DFT results

formula & symmetry & system & functional & remark & spin polarisation near the Fermi level [%] \\
\hline
Ni2PdCo3 & P-6m2 & (11-20) surface plane, t_film = 5.1 Å & hybrid DFT (HSE06) & doubtful & 21.44 \\